Computed values

DFT-HSE06 predicts that PdAg₄Sn (010) [C2/m, #12] (8.5 Å film) (remark: doubtful: it includes the strain energy of another functional's geometry) has a surface energy of 0.84 J/m². HSEsol gives TiIn (110) [Pmma, #51] (10.2 Å film) (remark: doubtful: it includes the strain energy of another functional's geometry) a surface energy of 1.53 J/m².